DFT results

crystal, system, functional, remark, longest C-C bond length in the adsorbate [Å], maximum C–F bond distance in the adsorbate [Å]
Ir(hfac)(CO)2 adsorbed on Ir(111) precovered with 7.4 Si per nm², "1.61 nm² cell, hfac: hexafluoroacetylacetonate", rev-vdW-DF2, the surface itself rearranges, 1.58, 1.36